Simulation summary

SrAgCuGe2 (I-4m2, #119)
functional: PBEsol
density of states within about 0.2 eV of the Fermi level: 0.312 states/eV per atom
shear modulus (Hill average): 39.06 GPa
Young's modulus (Hill average): 100.3 GPa
elastic constant C11: 137.5 GPa
elastic constant C12: 28.76 GPa
elastic constant C13: 57.95 GPa

Au3TaSe2Te2 (Cmm2, #35)
functional: TASK
hole mass (harmonic mean over directions): 0.375 m_e

Sr2MgAlIn2 (Cm, #8), +1.5% uniaxial strain along [010]
functional: r2SCAN+D3(BJ)
density of states within about 0.2 eV of the Fermi level: 0.379 states/eV per atom
energy relative to the unstrained cell: 1.516 meV/atom
uniaxial stress, positive in tension: 1.070 GPa

Pb3Sn2S3Se2 (R3m)
functional: SevenNet-0 (machine-learned potential)
energy of formation: -0.50 eV per atom